{"compound": "melt-quenched amorphous Sn0.65Ga0.29In0.06O1.825", "method": "r2SCAN+rVV10", "remark": "a learned potential made the glass", "harmonic cV at 100 K [J/(g K)]": 0.163, "harmonic cV at 150 K [J/(g K)]": 0.246, "harmonic cV at 200 K [J/(g K)]": 0.311, "harmonic cV at 250 K [J/(g K)]": 0.360, "harmonic cV at 300 K [J/(g K)]": 0.396, "harmonic cV at 400 K [J/(g K)]": 0.443}